Computed values

formula, space group, theory, compression modulus [GPa]
Br1 Cl2 K1, No. 166, DFT (LDA), 21
Mn2PtGe, P4/mmm, HSE12, 111
Mo1 N3 W2, No. 8, DFT-PBEsol, 392
GaSnO3, P-31m, DFT-PBEsol, 109
I5 In1 K4, No. 87, DFT-PBEsol, 13
Pd5 Sr1, No. 191, PET-OMAD-S (machine-learned potential), 126
PtAu3, P4/mmm, DFT-PBEsol, 199
Ni3Ag2Bi, P-6m2, DFT-HSE06, 107
Hg4MgZnSe4Te2, C222, GAM, 34
Au2 S3 Si1, No. 36, DFT-PBEsol, 15
As1 C1 Ta2, No. 160, PET-MAD-S 1.6 (machine-learned potential), 193
Cr2SnGe3, Amm2, DFT-HSE06, 148
Mg7Ga, Fm-3m, PET-MAD-S 1.6 (machine-learned potential), 38
B3 C1 Nb3 Ta1, No. 8, PET-OMat-S (machine-learned potential), 276
O6 Ra2 Ta1 Tl1, No. 225, PET-MAD-S 1.6 (machine-learned potential), 119
As1 Ba1 Lu1 O6 Sr1, No. 216, DFT-PBEsol, 159
MgTiF6, Fm-3m, PET-MAD-S 1.6+D3(BJ) (machine-learned potential), 83
ordered Al0.25In0.75As0.25Sb0.75, No. 8, DFT-PBEsol, 48
Ca1 Ge1 Se2, No. 6, MACE-MPA-0 (machine-learned potential), 39
Ge5 Pb1 Si2, No. 156, PET-OMat-S (machine-learned potential), 53
As1 P2 Ta2 Zr1, No. 38, PET-MAD-S 1.6 (machine-learned potential), 156
Nb4 Ni3 Pd1 Ta4, No. 107, MACE-MPA-0 (machine-learned potential), 193
ordered Al0.5Ga1.5SSe2, No. 8, MACE-MPA-0 (machine-learned potential), 26
InB3P2Sb2, C2, MACE-MPA-0 (machine-learned potential), 90